{"compound": "AgAlCuInTe4", "space_group": "I-4", "method": "r²SCAN+D3(BJ)", "computed lowest direct band-gap energy E_dir [eV]": 0.502}
{"compound": "BaPdSn2", "space_group": "Pnma", "method": "MS-PBEl", "computed band gap [eV]": 0.00}
{"compound": "ordered ZnS0.25Te0.75", "space_group": "P3m1", "method": "GAM", "frequency of the lowest Γ-point optical mode (negative values denote imaginary frequencies) [1/cm]": 41.43}
{"compound": "Mg2CdBr6", "space_group": "C2/m", "method": "HSE06+D3", "volume [Å³/atom]": 28.4}
{"compound": "Cu5MnP", "space_group": "P4/mmm", "method": "WC", "magnetic moment [μB per atom]": 0.61}
{"compound": "AlB2-type VB2", "space_group": "P6/mmm", "system": "-2.4% biaxial strain in the (0001) plane", "experiment": "unstrained VB2 (P6/mmm): band gap = 0 eV (a metal, no gap)", "method": "WC", "computed band gap [eV]": 0.00}
{"compound": "Al5CoCu3Ni", "space_group": "Cm", "method": "DFT-PBEsol", "volume [Å³/atom]": 13.1}
{"compound": "V2MoTe6", "space_group": "C2/m", "system": "+1.5% uniaxial strain along [100], other dimensions held", "method": "optB86b-vdW", "remark": "doubtful", "average DOS within approximately ±0.2 eV of the Fermi level [states/eV per atom]": 0.433}
{"compound": "NPtSSc", "space_group": "P4/mmm", "method": "DFT-PBEsol", "volume [Å³/atom]": 14.0}
{"compound": "Ni3PdV2", "space_group": "P4/mmm", "method": "DFT-PBEsol", "average DOS within approximately ±0.2 eV of the Fermi level [states/eV per atom]": 1.110, "isotropic shear modulus μ (Hill approximation) [GPa]": 78.89, "E_Hill [GPa]": 211.8, "elastic tensor component C11 [GPa]": 372.6, "elastic tensor component C12 [GPa]": 119.8, "elastic tensor component C13 [GPa]": 177.3}
{"compound": "HfO7SnSr3", "space_group": "I4mm", "system": "using the Ca3HfSnO7 cell parameters", "method": "evGW0@r²SCAN", "computed lowest direct band-gap energy E_dir [eV]": 6.240}
{"compound": "beryllium diphosphide (BeP2)", "space_group": "P21/c", "system": "5 GPa", "method": "PBEsol0", "computed band gap [eV]": 2.32}
{"compound": "Ti3TaTl2C2", "space_group": "P3m1", "method": "DFT-PBEsol", "ΔEf [eV/atom]": -0.61}
{"compound": "Ni4TiSi3", "space_group": "Cmm2", "method": "DFT-PBEsol", "volume [Å³/atom]": 11.6}
{"compound": "Co2Ni3Pd2", "space_group": "Cm", "method": "SevenNet-l3i5 (machine-learned potential)", "ΔEf [eV/atom]": 0.05}
{"compound": "ReS4Se2Ta2", "space_group": "P3m1", "method": "optB88-vdW", "magnetic moment [μB per atom]": 0.03}
{"compound": "HfVNi4", "space_group": "Pmmn", "system": "on the lattice of VMoNi4", "method": "vdW-DF-cx", "computed band gap [eV]": 0.00}
{"compound": "Tl4C2Te5Se", "space_group": "C2", "method": "vdW-DF", "remark": "doubtful: it includes the strain energy of another functional's geometry", "ΔEf [eV/atom]": 0.19}
{"compound": "Al3La2Zn5", "space_group": "P-4m2", "system": "1.5 GPa", "method": "DFT-PBEsol", "volume [Å³/atom]": 19.0}
{"compound": "ScYO3", "space_group": "R-3", "experiment": "ScYO3 (perovskite, Pnma): density = 4.931 g/cm³ (from unit-cell volume)", "method": "DFT-PBEsol", "mass density [g/cm³]": 4.283, "mean distance to the closest neighbouring atom [Å]": 2.088, "unit cell dimension a [Å]": 5.550, "unit cell dimension c [Å]": 15.86, "mean distance between the yttrium site and the 6 closest atoms [Å]": 2.264}
{"compound": "B3ReU", "space_group": "P63/mmc", "system": "+1.6% [11-20] uniaxial strain", "method": "r²SCAN+SOC", "average DOS within approximately ±0.2 eV of the Fermi level [states/eV per atom]": 0.834, "E_strain [meV per atom]": 4.749, "applied uniaxial stress (σ > 0 for tension) [GPa]": 8.040}
{"compound": "Al3GeIrSnY3", "space_group": "P-6", "method": "HISS", "computed band gap [eV]": 0.00}
{"compound": "GaMn2O6V", "space_group": "R3", "method": "DFT-HSE06", "magnetic moment [μB per atom]": 1.00}
{"compound": "Ta7Pd6", "space_group": "R-3m", "system": "on the lattice of Ta7Ni6", "method": "DFT-r2SCAN", "elastic tensor component C33 [GPa]": 638.5, "elastic tensor component C44 [GPa]": 108.8, "ν (Hill average)": 0.336, "vL (polycrystal) [km s⁻¹]": 6.038, "S-wave velocity of the polycrystalline material [km s⁻¹]": 3.000, "Debye temperature from elastic constants [K]": 413.4}